| Crystal | Space group | System | Functional | Result |
|---|---|---|---|---|
| CaCdGe | P4/nmm | using the CaMgGe cell parameters | HSE | electronic density of states near the Fermi level (within about 0.2 eV) 0.135 states/eV per atom |
| Ta2NbAsP2 | Amm2 | - | GGA-PBEsol | electronic density of states near the Fermi level (within about 0.2 eV) 0.172 states/eV per atom; Voigt–Reuss–Hill shear modulus 125.2 GPa; VRH Young's modulus 311.0 GPa; VRH Poisson's ratio 0.241; v_L (polycrystal) 5.997 km s⁻¹; aggregate shear-wave velocity V_S 3.501 km s⁻¹ |